Calculated properties

DFT-r2SCAN predicts that Ca3SiSe [Imma, No. 74] (-2% biaxial strain in the (001) plane) has a cell length a of 7.271 Å, a unit-cell parameter b of 11.18 Å, a c of 7.440 Å, a density ρ of 2.497 g/cm3, a nearest-neighbor distance averaged over all atoms of 2.841 Å and a minimum distance from Si to its nearest neighbors of 2.920 Å.
DFT-PBE gives TaNb2ZrN4 [R3m, No. 160] a density ρ of 9.617 g/cm3, a nearest-neighbor distance averaged over all atoms of 2.213 Å, a cell length a of 3.154 Å, a c of 30.90 Å and a mean Zr-site bond distance (CN = 6) of 2.281 Å.